First-principles data

| Formula | Case | Functional | Remark | Result |
|---|---|---|---|---|
| SiO2/Si(001) stack | Si atom (bonded to 1 F at 1.59 Å, 1 O at 1.64 Å and 2 Si at 2.33 to 2.37 Å; bonded to the added F; 0.8 Å into the Si from the interface) at a regular Si-Si bond with added 2 F (charge 0; 1.1 Å into the amorphous SiO2 from the interface) in a stack | HSE06 ΔSCF | atoms' shifts narrowly missed their lab check; one small model of the interface; atoms move off their sites; the frozen core made Si's shifts 12% too large in test molecules | core-level Si 2p binding-energy shift (relative to the mean line inside the Si without the defect) 2.00 eV |
| nitrided SiO2 on the (0001) and (000-1) faces of 4H-SiC | Si atom (bonded to 2 N at 1.78 to 1.82 Å and 2 C at 1.92 to 1.95 Å; 2.5 Å from the defect's centre; 1.3 Å into the 4H-SiC from the interface at the C face (000-1) of 4H-SiC) at an O vacancy (charge 0; 0.6 Å into the amorphous SiO2 from the interface at the C face (000-1) of 4H-SiC) in a stack | PBEsol ΔSCF on HSE06 geometries | atoms' shifts narrowly missed their lab check; one small model of the interface; a lower structure may be missing; the frozen core made Si's shifts 12% too large in test molecules | core-level Si 2p binding-energy shift (relative to the same atom without the defect) 0.32 eV; initial-state part of the Si 2p shift (relative to the same atom without the defect) 0.33 eV; final-state (screening) part of the Si 2p shift (relative to the same atom without the defect) -0.01 eV |